DFT results

Within Stillinger-Weber (force field), Cd2Hg4S5Se (P3m1) (remark: without LO-TO splitting) is found to have a maximum zone-center phonon frequency (no LO-TO splitting) of 368 cm⁻¹.
Be1 Se1 Te2 Zn2 (P3m1) was studied in r²SCAN (remark: without LO-TO splitting), where its maximum zone-center phonon frequency (no LO-TO splitting) equals 509 cm⁻¹.
Within GGA-PBEsol, Pb3 Se2 Sn2 Te3 (C2/m) (remark: without LO-TO splitting) is found to have a maximum zone-center phonon frequency (no LO-TO splitting) of 124 cm⁻¹.
Within GGA-PBEsol, MgTiHgGa (Pmmm) (remark: without LO-TO splitting) is found to have a maximum zone-center phonon frequency (no LO-TO splitting) of 296 cm⁻¹.
Within PET-OMAD-S (machine-learned potential), Al6 As3 In2 P5 (P3m1) (remark: without LO-TO splitting) is found to have a maximum zone-center phonon frequency (no LO-TO splitting) of 442 cm⁻¹.
Within PET-OMat-S (machine-learned potential), Ge2 Mo1 Ta1 Ti2 (Pmc2_1) (remark: without LO-TO splitting) is found to have a maximum zone-center phonon frequency (no LO-TO splitting) of 311 cm⁻¹.
Within GGA-PBEsol, Br5 Pb4 Sb1 (C2/m) (remark: without LO-TO splitting) is found to have a maximum zone-center phonon frequency (no LO-TO splitting) of 132 cm⁻¹.
I1 O6 Pt1 Rb1 (P312) was studied in MACE-MPA-0 (machine-learned potential) (remark: without LO-TO splitting), where its maximum zone-center phonon frequency (no LO-TO splitting) equals 589 cm⁻¹.
Within PET-OMat-S (machine-learned potential), Ba1 Ir1 Rh1 Si2 (I-4m2) (remark: without LO-TO splitting) is found to have a maximum zone-center phonon frequency (no LO-TO splitting) of 364 cm⁻¹.
Within MACE-MPA-0 (machine-learned potential), Ge2 O8 Si1 Sn1 (P-4) (remark: without LO-TO splitting) is found to have a maximum zone-center phonon frequency (no LO-TO splitting) of 942 cm⁻¹.
C18H12N2Se2 (P-1) was studied in r²SCAN+D3(BJ) (remark: doubtful: it relaxed to a cell whose proportions differ from the given one's by over 8%; without LO-TO splitting), where its maximum zone-center phonon frequency (no LO-TO splitting) equals 3318 cm⁻¹.
Ni2AuIn (P4/mmm) was studied in GGA-PBEsol (remark: without LO-TO splitting), where its maximum zone-center phonon frequency (no LO-TO splitting) equals 227 cm⁻¹.
As2 Ba1 Ca2 O1 Sr1 (I4mm) was studied in SevenNet-l3i5 (machine-learned potential) (remark: without LO-TO splitting), where its maximum zone-center phonon frequency (no LO-TO splitting) equals 308 cm⁻¹.
Within SevenNet-0 (machine-learned potential), Al2 Cd1 Hf1 O6 (P-6m2) (remark: without LO-TO splitting) is found to have a maximum zone-center phonon frequency (no LO-TO splitting) of 707 cm⁻¹.
B6 In2 N5 P3 (P3m1) was studied in MACE-MPA-0 (machine-learned potential) (remark: without LO-TO splitting), where its maximum zone-center phonon frequency (no LO-TO splitting) equals 962 cm⁻¹.
Al1 In2 P3 (Imm2) (with the lattice vectors of In2AlAs3) was studied in AM05 (remark: without LO-TO splitting), where its maximum zone-center phonon frequency (no LO-TO splitting) equals 362 cm⁻¹.